Simulation summary

Calculations on a Ga atom (bonded to 4 O; 3.99 Å from the defect) at interstitial H (charge -1; as a hydroxyl; nearest metals In at 2.5 Å, In at 2.7 Å, Zn at 2.7 Å, In at 2.7 Å and In at 2.9 Å) in reduced-density amorphous InGaZnO$_4$ (ρ = 5.53 g cm⁻³) with HSE06 on r²SCAN geometries (remark: such values missed their lab check; a learned potential made the glass; metals trap two of the electrons, and in HSE06 such forms are almost never as stable as charge +1; includes a lasting rearrangement of the glass) yield a ⁷¹Ga C_Q of -26.4 MHz.